hybrid DFT (HSE06) gives tetragonal Ti-Zr-Co-Rh compound Ti2ZrCoRh2 in I4mm an electronic DOS in a window of about ±0.4 eV centered on the Fermi energy of 0.420 states/eV per atom and a spin polarization near the Fermi level of 23.90 %.

DFT-PBEsol predicts that a neutral vacancy on the arsenic sublattice in monoclinic Sc4BiAsSe2 in P2/m (32 atoms per supercell, pure elements as reference) has a ΔEf of 3.56 eV.

hybrid DFT (HSE06) gives phosphorus replacing oxygen in hexagonal BaAlBO3F2 in P-62c (site fraction 1/18) a lattice parameter a of 4.951 Å, a c of 9.746 Å, an average distance from the impurity site to its closest neighbour of 1.878 Å and a relative variation of the volume per atom of 6.050 %.

WC predicts that the (001) facet of monoclinic magnesium ruthenium oxide MgRuO4 in P21/c (film thickness 7.5 Å) has an electronic DOS in a window of about ±0.2 eV centered on the Fermi energy of 0.844 states/eV per atom.

DFT (r2SCAN) gives a neutral Pd vacancy (next to 2 S and 2 Se) in Pd2SeS3 in P21 (24-atom cell) an average outward breathing displacement of the defect's nearest neighbours of -0.010 Å and a largest displacement of a host atom of 0.163 Å.

hybrid DFT (HSE06) predicts that tetragonal Cu3AsS4 has an electronic DOS in a window of about ±0.4 eV centered on the Fermi energy of 0.003 states/eV per atom.

hybrid DFT (HSE06) gives the (11-20) surface of CaAlAsO in P63mc (7.8 Å film) a calculated direct band gap of 3.007 eV.

HISS predicts that the (11-20) facet of trigonal MgCd3Se3Te in P3m1 (film thickness 8.7 Å) has a valence band maximum below the vacuum level of 6.42 eV.

r2SCAN+D4 gives a neutral vacancy on the arsenic sublattice (site 4 of 5) in orthorhombic GaAl5PAs5 in Pmm2 (24 atoms per supercell, pure elements as reference) a ΔEf of 4.34 eV.

hybrid DFT (HSE06) predicts that a neutral vacancy on the silicon sublattice in tetragonal scandium niobium silicide ScNbSi in I4/mmm (30 atoms per supercell, pure elements as reference) (remark: doubtful: it includes the strain energy of another functional's geometry) has a ΔEf of 3.19 eV.

DFT (r2SCAN) predicts that orthorhombic zirconium tungsten silicide ZrWSi in Fmmm has a mean atomic volume of 17.3 Å³/atom.

hybrid DFT (HSE06) predicts that the (11-20) facet of rhombohedral HgZn3S3Se in R3m (film thickness 9.8 Å) has a calculated direct band gap of 2.466 eV.

HISS predicts that SrYCr2O8 in I-4m2 has a max. atomic spin moment ms of 0.818 Bohr magnetons.

hybrid DFT (HSE06) predicts that the (100) facet of tetragonal Rh-Pt-Zn compound RhPt2Zn in I4/mmm (film thickness 3.8 Å) has a net spin moment of 0.30 Bohr magnetons per atom.

DFT (r2SCAN) predicts that the neutral oxygen interstitial in tetragonal Ca-Ag compound Ca2Ag in I4/mcm (calculated in a cell of 24 atoms) has a largest displacement of a host atom of 0.245 Å.

DFT (LDA) gives cubic rhodium cobalt nitride RhCo3N in Pm-3m an electronic DOS in a window of about ±0.4 eV centered on the Fermi energy of 1.427 states/eV per atom, a spin polarization near the Fermi level of -38.32 % and a max. atomic spin moment ms of 1.443 Bohr magnetons.

rev-vdW-DF2 predicts that the (110) surface of HfTi4C5 in C2/m (8.8 Å film) (remark: doubtful: it includes the strain energy of another functional's geometry) has a γ_surf of 3.86 J m⁻².

DFT-PBEsol gives a neutral vacancy on the silicon sublattice in tetragonal titanium tungsten silicide Ti2WSi2 in P4/mbm (calculated in a cell of 30 atoms) an electronic DOS in a window of about ±0.4 eV centered on the Fermi energy of 0.492 states/eV per atom.

hybrid DFT (HSE06) predicts that N substituting for P (site 3 of 3) in Ga8P3As5 in Cm (1 in 6) (remark: doubtful: it includes the strain energy of another functional's geometry) has a substitution energy of 1.56 eV.

DFT (r2SCAN) gives Mg substituting for Au in KAuSe2 in P4/mbm (25% Mg) a lattice parameter a of 7.808 Å, a c of 3.688 Å, an avg. dopant–NN distance (4 neighbors) of 2.592 Å and a relative variation of the volume per atom of 0.460 %.

vdW-DF2 predicts that triclinic Sn3SiAs4S4 in P1 (remark: doubtful: it relaxed to a cell whose proportions differ from the given one's by over 8%) has a calculated band gap of 0.25 eV.

DFT (r2SCAN) gives vanadium replacing molybdenum in orthorhombic titanium molybdenum silicide TiMoSi in Pnma (site fraction 1/8) a substitution energy of -0.41 eV.

GW (G₀W₀@r2SCAN) predicts that N substituting for S (site 3 of 4) in Ca2GeS4 in P21 (1 in 16) has a calculated max. energy gap near EF of 2.575 eV and a calculated electronic gap between occupied and empty levels of 2.575 eV.

DFT (r2SCAN) gives rhombohedral Pt-Ni compound Pt3Ni4 in R3m a ΔEf of -0.03 eV/atom.